With r2SCAN meta-GGA, we obtain for Ni₂La₃B₂N₃ (I4/mmm) a permittivity at 633 nm (ε1) of 7.2 and a permittivity at 633 nm (ε2) of 6.3.

Calculations on RuZrLi₄O₆ (C2) with r2SCAN meta-GGA yield an electron density of states mass of 5.3 m_e, an effective density of conduction states at 300 K of 3e+20 per cm³, a distance to the next conduction band of its spin of 0.09 eV, a hole mass of 6.6 m_e, a hole density of states mass of 8.3 m_e and an effective density of valence states at 300 K of 6e+20 per cm³.